compound & symmetry & case & method & result \\
\hline
HgBaF₄ & R3̄m & at 8 GPa & DFT-PBE & atomic volume 16.3 Å^3/atom \\
VRuO₄ & Cmmm & under biaxial strain of +1% in the (001) plane, other dimensions fixed & DFT-PBEsol & density of states within about 0.2 eV of the Fermi energy 0.575 states/eV per atom; total energy per atom referenced to zero strain 3.684 meV atom⁻¹; mean in-plane stress (negative in compression) 6.196 GPa \\